Computed values

PET-OMAD-S+D3(BJ) (machine-learned potential) predicts that the (100) surface of Na6PbO5 in I4mm (7.8 Å film) has a surface energy of 1.3 J/m2.

SevenNet-l3i5 (machine-learned potential) predicts that ordered Ga<sub>0.25</sub>Al<sub>0.75</sub>As(010) surface in Cm (4.0 Å film) has a surface energy of 0.5 J/m2.

PET-OMat-S (machine-learned potential) gives a (001) slab of Ag-Ni-Sn compound Ag<sub>2</sub>Ni<sub>3</sub>Sn<sub>2</sub> in C2/m (5.1 Å film) a surface energy of 1.0 J/m2.

PET-OMAD-S (machine-learned potential) gives hexagonal tungstic oxide(11-20) surface in P6/mmm (5.0 Å film) a surface energy of 1.9 J/m2.

DFT-PBEsol gives a (100) slab of Nb-W-Mo compound Nb<sub>2</sub>WMo<sub>2</sub> in C2/m (19.5 Å film) a surface energy of 3.0 J/m2.

PET-OMat-S (machine-learned potential) predicts that ordered InP<sub>0.5</sub>As<sub>0.5</sub>(100) surface in Pmn2<sub>1</sub> (8.6 Å film) has a surface energy of 0.5 J/m2.

DFT-PBE predicts that a (001) slab of TiRuGe (titanium ruthenium germanide) in P4/nmm (18.2 Å film) (remark: doubtful: it includes the strain energy of another functional's geometry) has a surface energy of 0.9 J/m2.

r2SCAN+D3(BJ) gives the (11-20) surface of Ca2PI in R-3m (17.2 Å film) (remark: doubtful: it includes the strain energy of another functional's geometry) a surface energy of 0.9 J/m2.

DFT-PBE predicts that SnPbSeTe(11-20) surface in R3m (8.8 Å film) (remark: doubtful: it includes the strain energy of another functional's geometry) has a surface energy of 0.2 J/m2.

DFT-r2SCAN gives L12 Ga<sub>3</sub>Lu(111) surface (9.6 Å film) a surface energy of 1.0 J/m2.

DFT-PBE predicts that a (010) slab of HfTi<sub>2</sub>N<sub>3</sub> (hafnium titanium nitride) in C2/c (9.2 Å film) (remark: doubtful: it includes the strain energy of another functional's geometry) has a surface energy of 2.7 J/m2.

DFT-PBE gives TiZrCS(11-20) surface in R3m (8.4 Å film) a surface energy of 2.0 J/m2.